We ran PBEsol on Cu2ScGaO4 (P-6m2, #187) (m/n superlattice, m = 2, n = 2) and found that its mean electron mass is 0.59 m_e.
We ran LDA on a sheet of In2Te3 and found that its calculated band gap is 0.00 eV.
We ran PBE on Au2AlPbO4 (P-3m1) (1 + 1 superlattice) and found that its density is 10.18 g/cm³, its mean distance to the nearest neighbour is 2.072 Å, its lattice constant a is 3.172 Å, its lattice constant c is 12.96 Å, its mean distance from Pb to its 6 nearest neighbours is 2.339 Å and its mean distance from Al to its 6 nearest neighbours is 2.034 Å.
We ran PBE on NaLiTaNbO6 (R3, #146) (m/n superlattice, m = 2, n = 2) (remark: doubtful) and found that its mean electron mass is 1.20 m_e.